{"compound": "orthorhombic ordered Ta0.25Nb0.75Co2", "space_group": "#44", "method": "DFT-PBEsol", "calculated band gap [eV]": 0.00}
{"compound": "hexagonal Ba-Mg-Cu compound BaMgCu2", "space_group": "#194", "method": "DFT-r2SCAN", "volume [Å³ per atom]": 24.9}